According to HISS+SOC, tetragonal Co3 Si5 W1 (space group I-4m2, #119) (ε_biax = +1.6% in the (001) plane, all other strains zero) has a near-Fermi-level density of states (DOS, window half-width ≈ 0.2 eV) of 0.204 states/eV per atom. At the DFT-HSE06 level, YNiPb (space group P63/mmc) shows a near-Fermi-level density of states (DOS, window half-width ≈ 0.2 eV) of 0.482 states/eV per atom, an arithmetic mean of the Voigt and Reuss shear moduli of 37.14 GPa, a polycrystalline Young's modulus (Hill) of 97.42 GPa, a c11 of 153.2 GPa, a c12 of 105.9 GPa and a c13 of 48.52 GPa. At the DFT-HSE06 level, tetragonal Ir1 Nb4 Ti5 (space group P4/mmm, #123) (in the Ti5Mo4Ir lattice) shows a calculated E_gap of 0.00 eV. At the r2SCAN+SOC level, tetragonal Cu1 In1 Sb1 (space group I4mm, #107) (in the AgInSb lattice) shows a near-Fermi-level density of states (DOS, window half-width ≈ 0.2 eV) of 0.446 states/eV per atom.